First-principles data

amorphous SiO2 with 4.1 OH per nm², RuO4 adsorbed on a full inhibitor layer of (dimethylamino)trimethylsilane (bound by SiMe3(NMe2) + H* → SiC3H9* + C2H7N; 2.8 per nm²), 1.45 nm² cell, gas at 10 Pa
functional: transition-state theory on HSE06-D3(BJ)//r²SCAN+rVV10
remark: not checked against measurements; one patch of a glass that a learned potential made; the slab has a lower form; with estimated vibrations
log10 of the equilibrium fractional coverage by the intact molecule, ignoring reactions (250 °C): -8.4

a-Si₃N₄ slab terminated by NH₂ (4.3 nm⁻²) and NH (4.3 nm⁻²), aniline adsorbed, 1.16 nm² cell, gas at 10 Pa
functional: transition-state theory on HSE06-D3(BJ)//r²SCAN+rVV10
remark: not checked against measurements; one patch of a glass that a learned potential made; the reference surface relaxed to a lower form; the slab has a lower form
log10 of the equilibrium fractional coverage by the intact molecule, ignoring reactions (250 °C): -4.4